First-principles data

Crystal, Symmetry, Functional, Remark, Highest optical phonon frequency at Γ [cm⁻¹]
HfMoN2, P-6m2, DFT (PBEsol), without LO-TO splitting, 551
CoPtAl2, P4/mmm, DFT (PBE), without LO-TO splitting, 402
MgZnHF3, Cmcm, DFT (PBEsol), without LO-TO splitting, 1676
IrAsI, P3m1, optB88-vdW, without LO-TO splitting, 225
AlNbAs2Br2, Pm, PBE+D3(BJ), without LO-TO splitting, 328
Ag2CuAl2, C2/m, EAM (force field), without LO-TO splitting, 272
Ni2SiGe, Pmc21, MACE-MPA-0 (machine-learned potential), without LO-TO splitting, 342
AuIn2Sn2, Fmm2, DFT (PBEsol), without LO-TO splitting, 118